Computed values

Formula; System; Theory; Remark; net Mo growth per cycle at 300 °C [atoms/nm²]
thermal-mode ALD Mo on Mo(321) (precursor: MoO₂I₂, co-reactant: H₂); doses: 10 Pa for 2 s then 100 Pa for 10 s, with 5 s purges; a mean-field microkinetic model on optB88-vdW//rev-vdW-DF2 (worse than guessing on published processes); "this model missed its lab check; every site acts as a step edge in the model; saturation is unsure, as dense layers rebuild the surface; no growth of Mo, with solid MoO2 favoured; that may be false, as this functional puts deposition too far uphill; the precursor alone deposits more if its residues can form a compound"; 0.00